First-principles data

SnTiZrC (P-3m1) was studied in r2SCAN meta-GGA, where its mean Bader basin volume (Zr) equals 14.0 Å³, its mean Bader basin volume (Ti) equals 10.2 Å³, its mean Bader basin volume (Sn) equals 27.4 Å³ and its mean Bader basin volume (C) equals 14.4 Å³.

Al3Ni4Nb (R-3m) was studied in r2SCAN meta-GGA, where its elastic constant (C11) equals 293 GPa, its elastic constant (C12) equals 121 GPa, its elastic constant (C13) equals 134 GPa, its elastic constant (C33) equals 291 GPa, its elastic constant (C44) equals 61.8 GPa and its elastic constant (C14) equals -37.4 GPa.

ZnPtPd3 (C2/c) was studied in r2SCAN meta-GGA, where its resistivity times mean free path along worst axis equals 18.0 ×10⁻¹⁶ Ω m².

Sn5BiTe4 (I4/mmm) was studied in r²SCAN+rVV10, where its permittivity at 633 nm (ε1) equals -28 and its permittivity at 633 nm (ε2) equals 34.

Within r2SCAN meta-GGA, Rh2MgLa (P4/mmm) is found to have a volume of 18.7 Å³/atom.

Within r2SCAN meta-GGA, Pt2PdMg3Sc3 (P-62m) is found to have a volume of 18.9 Å³/atom.

Within r²SCAN+U, MnNaP2O7 (P2_1) is found to have an electron mass (at 4° from a) of 8.2 m_e and an electron mass (along b) of 12 m_e.

NbTiZr2N (P4/mmm) was studied in r2SCAN meta-GGA, where its plasma frequency equals 4.36 eV, its rms Fermi velocity equals 4.54 ×10⁵ m/s, its resistivity times mean free path equals 12.2 ×10⁻¹⁶ Ω m², its lowest plasma frequency equals 4.26 eV, its highest plasma frequency equals 4.41 eV and its resistivity times mean free path along best axis equals 11.8 ×10⁻¹⁶ Ω m².